formula & symmetry & case & functional & remark & result \\
\hline
initially bare Cu(100), then modified (added Cl: 1.0 per nm²) & - & recoil ejection of Cu from the surface, kick along the outward normal to the Cu atom, which has 8 Cu-Cu and 1 Cu-Cl bonds to the surface and lies 1.67 Å below the highest atom, 1.01 nm² cell at 0 K, one trajectory after a recoil of 5.337 eV & r²SCAN molecular dynamics & - & attractive force drawing Cu back to the surface after 14.33 fs 1.66 eV/Å; attractive force drawing Cu back to the surface after 26.5 fs 2.18 eV/Å; attractive force drawing Cu back to the surface after 42.7 fs 1.59 eV/Å; attractive force drawing Cu back to the surface after 60.83 fs 1.52 eV/Å; attractive force drawing Cu back to the surface after 82.05 fs 1.45 eV/Å; attractive force drawing Cu back to the surface after 107.79 fs 1.07 eV/Å \\
rutile-phase TiO2 in which, per 12 formula units, V occupies 4 of the Ti sites and 1 Ti site is left empty & - & most stable configuration found, fully relaxed cell, P1 symmetry, parent rutile axes a ≤ b, monodomain response at 0 K and fixed strain & r²SCAN+rVV10 with PBEsol's Born charges and ε∞ & this method missed its lab check; another form of the cell is lower in this method; the cell is polar, so this may be a frozen ferroelectric's response; undoped rutile TiO2 comes out much too soft & differential permittivity along c averaged over fields from −1 to +1 MV/cm 120; dielectric polarization induced by a c-axis bias of 1 MV/cm of the stiffer polarity 10.35 μC cm⁻²; stored energy density at 1 MV/cm along c (stiffer field polarity) 5.01 J/cm³; electric polarisation induced by a 1 MV/cm field in the more polarisable sense of the c axis 10.78 μC cm⁻²; dielectric energy storage density at 1 MV/cm along the more polarizable of the +c and −c directions 5.31 J/cm³ \\
gaseous GeCl3I & - & name: trichloroiodogermane & G0W0@ωB97X-D3(BJ)//ωB97X-D3(BJ) & not checked against measurements & IE of occupied level 9, numbered from the top with degenerate levels merged 22.3 eV; IE of occupied level 10, numbered from the top with degenerate levels merged 25.5 eV; IE of occupied level 11, numbered from the top with degenerate levels merged 26.6 eV \\
Ti(OiPr)4 adsorbed on bare Ti(0001) & - & non-dissociative adsorption, θ = 0.64 nm⁻² & r²SCAN+rVV10 & partly dissociated, with a bond stretched by over 18%; the slab's magnetism is unchecked; the slab's magnetism is probably much exaggerated; at best metastable, as a reacted form is lower in r2SCAN+rVV10 & shortest interfacial O-Ti bond, adsorbate O to substrate Ti 2.05 angstrom; shortest bond length between adsorbate Ti and surface Ti 2.37 angstrom; largest change in Ti-O bond length on adsorption 0.370 angstrom; largest change in C-O bond length on adsorption 0.047 angstrom; largest change in C-H bond length on adsorption 0.017 angstrom \\
the transition state in the aqueous cleavage of the Ge-Si bond of GeH2(SiH3)-SiH3 (a cluster model of SiGe) by HF & - & 2 further explicit waters, etchant at 1 mol/L, direct path with no adduct; at this point: Ge-F forms, Ge-Si breaks and 3 H transfers & ωB97M-V/SMD//B3LYP-D4 & - & Wiberg bond order between the central Ge and the leaving Si 0.25; partial charge on the central Ge from IAO population analysis 0.60 e; leaving-silicon IAO charge -0.10 e; Wiberg bond index (WBI) for the incipient Ge–F bond 0.48 \\
single F-for-O substitution in an amorphous oxide with cation composition In:Ga:Zn = 1:4:1 & - & O site, d(O–Ga) = 1.82, 2.03, 2.18 Å and d(O–In) = 2.34 Å in the defect-free cell & DD-PBE0 & a learned potential made the glass; not checked against measurements; one site in one model & energy of the oxygen vacancy filling reaction with half a molecule of F2 (defect charge 0 unfilled and +1 filled, Fermi level at the conduction band minimum, negative if favoured) -3.73 eV; energy of the oxygen vacancy filling reaction with half a molecule of F2 (defect charge +2 unfilled and +1 filled, Fermi level at the conduction band minimum, negative if favoured) -5.29 eV \\
4H-silicon carbide & - & Ta(C), 4H polytype, C k site, charge state +3, off-site Ta resembling an interstitial-vacancy pair, free-carrier scattering neglected, directionally averaged & r²SCAN + T-matrix and Boltzmann transport & this method missed its lab check on dopants that give free carriers; the defect's scattering is probably a little low & defect concentration for a 10% reduction in lattice thermal conductivity at room temperature 6.7e+17 cm⁻³; defect concentration for a 50% reduction in lattice thermal conductivity at room temperature 1.4e+19 cm⁻³ \\
amorphous InGaZnO4 with 6.9 OH per nm² & - & surface O atom (bonded to 2 Ga, and to Sn of the adsorbate; 1.6 Å below the adsorbate-free surface's top heavy atom) beside the adsorbed product of the step O-Sn(NMe2)3* + H2O → O-Sn(NMe2)2(OH)* + HNMe2 (earlier: Sn(NMe2)4 binds at O-H and loses NMe2 as HNMe2), coverage 0.86 per nm² & r²SCAN+rVV10 & one small patch, and a learned potential made the glass; the surface is metastable, as it has a lower form; the product may have lower forms & shortest O–Ga bond length 1.80 angstrom; longest O–Ga bond length 1.86 angstrom; length of the O-Sn bond to the adsorbed species 2.22 angstrom \\
monoclinic hafnium oxide & P21/c, No. 14 & N(O)–Cu(i) center, charge -1, spin 1/2, on the O site with 4 Hf at a mean 2.20 Å, about C1 symmetry, nucleus: Cu with 3 O at 1.97 to 2.24 Å, 1 N at 2.11 Å and 6 Hf at 2.63 to 2.82 Å, part of the defect and with the most spin & DD-PBE0 on HSE06 geometries & transition-metal guests' couplings missed their lab check; this charge is never the stable one & isotropic ⁶³Cu HFCC 1668 MHz; axial hyperfine parameter b of copper-63 (A∥ = a_iso + 2b) 47.0 MHz \\
a-Al2O3 with F at an areal density of 7.2 × 10¹⁴ cm⁻² & - & etch step *AlF2 + *O + HF(g) + HF(g) → *AlF2-F + *O-H + HF(g) (HF splitting its H-F bond over AlF2 and O, with a second HF as the proton's relay), initial coordination shell of the Al atom at the site: 2 F at 1.65 and 1.72 Å, 2 O at 1.79 and 1.82 Å, supercell area 1.11 nm² & RPBE//r²SCAN+rVV10 & not checked against measurements; a higher saddle may lie on the way; a lower path may exist; one patch of a glass that a learned potential made; one site of one small amorphous model; the barrier may be largely the molecule's release from another site; the surface is metastable, as it has a lower form & E(TS) − E(adsorbed reactants) 1.13 eV; barrier height relative to the separated reactants -0.09 eV; reverse barrier height measured from the adsorbed product state 0.12 eV \\
clean In0.5Ga0.5As(110) & - & surface Ga atom (bonded to 3 As, and to C of the adsorbate; 0.7 Å below the adsorbate-free surface's top heavy atom) beside intact adsorbed CO, at a coverage of 0.69/nm² & r²SCAN on r²SCAN+rVV10 geometries & the alloy is an ordered stand-in & net Bader charge of the gallium atom in the ground state 0.75 e; net Bader charge of the core-ionized gallium atom, core-hole charge included 0.69 e \\
rutile tin dioxide & - & Al(Sn)–Nb(Sn) center, most stable geometry for each charge state & HSE06 & not checked against measurements & hydrostatic strain-induced shift in formation energy for charge state q = 0 at ΔV/V = -1.5% -198 meV; hydrostatic strain-induced shift in formation energy for charge state q = 0 at ΔV/V = +1.5% 186 meV; strain-induced shift in formation energy under -2% in-plane biaxial strain on (001), charge state q = 0 -241 meV; strain-induced shift in formation energy under +2% in-plane biaxial strain on (001), charge state q = 0 177 meV; strain-induced shift in formation energy for charge state q = 0, uniaxial stress along [100], ε = -1% -21 meV; strain-induced shift in formation energy for charge state q = 0, uniaxial stress along [100], ε = +1% 22 meV \\